TiMoCN (P3̄m1) by r2SCAN-L → electronic density of states near the Fermi level (within about 0.2 eV) 0.595 states/eV per atom
Ag₄CdN₂ (R3̄m) by LDA → electronic density of states near the Fermi level (within about 0.2 eV) 0.312 states/eV per atom
CaF2-type NiSi₂, +6.75% shear, axes [110] and [001] by HSE06 → electronic density of states near the Fermi level (within about 0.2 eV) 0.247 states/eV per atom, average Fermi velocity 7.255 10⁵ m/s, ΔE vs. the undeformed cell 15.06 meV atom⁻¹, shear stress component 6.091 GPa
MoNi5 (Cmmm), at 2 GPa by r2SCAN+SOC → electronic density of states near the Fermi level (within about 0.2 eV) 0.868 states/eV per atom
Ca₂MnO₂Cl₂ (I4/mmm) by LDA+U → electronic density of states near the Fermi level (within about 0.2 eV) 0.066 states/eV per atom, spin polarization around the Fermi energy -13.02 %, largest atomic spin magnetic moment 4.480 Bohr magnetons
hcp Ru (P63/mmc), -3% uniaxial strain along [11-20] by rSCAN → electronic density of states near the Fermi level (within about 0.2 eV) 0.765 states/eV per atom, average Fermi velocity 6.851 10⁵ m/s
HfNi₂Si₂ (I4/mmm) by r2SCAN+rVV10 → electronic density of states near the Fermi level (within about 0.2 eV) 0.495 states/eV per atom
RuPd₂NiGe₂ (P4̄m2), ε = +1.5% along [001], all other strain components zero by PBEsol → electronic density of states near the Fermi level (within about 0.2 eV) 0.799 states/eV per atom, ΔE vs. the undeformed cell 2.918 meV atom⁻¹, uniaxial tensile stress (negative in compression) 4.282 GPa
Ga3B2NSb4 (R3m) by PBEsol → electronic density of states near the Fermi level (within about 0.2 eV) 0.221 states/eV per atom
Mg₂Y₂CuAu₃ (I4mm) by r2SCAN → electronic density of states near the Fermi level (within about 0.2 eV) 0.490 states/eV per atom
La₃N₂ (R3̄m) by LDA (VWN) → electronic density of states near the Fermi level (within about 0.2 eV) 0.733 states/eV per atom
Ti₅Ge (Cmmm) by r2SCAN → electronic density of states near the Fermi level (within about 0.2 eV) 0.955 states/eV per atom, ħω_p (directional average) 2.498 eV, direction-averaged resistivity scaling figure of merit (ρ0λ) 20.48 10⁻¹⁶ Ω m²